DFT results

formula	symmetry	case	functional	density of states within about 0.4 eV of the Fermi energy [states/eV per atom]
Sb3 Se2	R-3m, No. 166	Te incorporated on the Se sublattice (Te_Se), 1 in every 14 substituted	r²SCAN-L	0.507
Ba2 Rh1	P-3m1, No. 164	neutral interstitial H (H_i), 36-atom supercell	HSE06	0.529